{"formula": "N1 Ti3 V3", "sg": "Fd-3m, no. 227", "xc": "r2SCAN meta-GGA", "crystal elongation from the Wulff construction": 1, "degree of flatness of the equilibrium particle shape": 1, "area fraction of the dominant facet family in the Wulff shape [%]": 44, "Wulff-averaged surface energy [J/m²]": 2.207, "5 nm particle formation energy [eV/atom]": -0.319, "ECS sphericity": 0.96}
{"formula": "Eu3Pt13B2", "sg": "P6/mmm", "xc": "r²SCAN+rVV10", "crystal elongation from the Wulff construction": 1.06, "degree of flatness of the equilibrium particle shape": 1, "Wulff-averaged surface energy [J/m²]": 1.914, "5 nm particle formation energy [eV/atom]": -0.452, "ECS sphericity": 0.97}
{"formula": "Ge1 Pd5 Sb1", "sg": "P4/mmm, no. 123", "xc": "r²SCAN+rVV10", "crystal elongation from the Wulff construction": 1, "degree of flatness of the equilibrium particle shape": 1.017, "area fraction of the dominant facet family in the Wulff shape [%]": 34, "Wulff-averaged surface energy [J/m²]": 1.55, "5 nm particle formation energy [eV/atom]": -0.270, "ECS sphericity": 0.97}
{"formula": "Hf2Pb", "sg": "P63/mmc", "xc": "r2SCAN meta-GGA", "crystal elongation from the Wulff construction": 1.2, "degree of flatness of the equilibrium particle shape": 1, "area fraction of the dominant facet family in the Wulff shape [%]": 45, "Wulff-averaged surface energy [J/m²]": 1.256, "5 nm particle formation energy [eV/atom]": 0.170, "ECS sphericity": 0.95}
{"formula": "Bi1 In1 Ni2 O6", "sg": "R3, no. 146", "xc": "r2SCAN meta-GGA", "crystal elongation from the Wulff construction": 1, "degree of flatness of the equilibrium particle shape": 1.028, "area fraction of the dominant facet family in the Wulff shape [%]": 43, "Wulff-averaged surface energy [J/m²]": 1.08, "5 nm particle formation energy [eV/atom]": -1.170, "ECS sphericity": 0.92}
{"formula": "ScSe2", "sg": "C2/m", "xc": "r2SCAN meta-GGA", "crystal elongation from the Wulff construction": 1.25, "degree of flatness of the equilibrium particle shape": 1.67, "area fraction of the dominant facet family in the Wulff shape [%]": 47, "Wulff-averaged surface energy [J/m²]": 0.337, "5 nm particle formation energy [eV/atom]": -1.470, "ECS sphericity": 0.80}
{"formula": "Sc4TiN5", "sg": "Immm", "xc": "r2SCAN meta-GGA", "crystal elongation from the Wulff construction": 1, "degree of flatness of the equilibrium particle shape": 1, "Wulff-averaged surface energy [J/m²]": 1.356, "5 nm particle formation energy [eV/atom]": -1.991, "ECS sphericity": 0.81}
{"formula": "A-site-ordered perovskite YCu3V4O12", "xc": "r2SCAN meta-GGA", "remark": "with most of the surface rearranged", "crystal elongation from the Wulff construction": 1, "degree of flatness of the equilibrium particle shape": 1, "Wulff-averaged surface energy [J/m²]": 1.13, "5 nm particle formation energy [eV/atom]": -2.198, "ECS sphericity": 0.96}